| crystal | space group | case | functional | remark | result |
|---|---|---|---|---|---|
| TaWO4 | Cmmm, no. 65 | - | LDA | doubtful: it includes the strain energy of another functional's geometry | formation energy -2.6 eV/atom |
| Mg2Br3I | P3m1 | at 1 GPa | r²SCAN+rVV10 | - | volume 27 Å³/atom |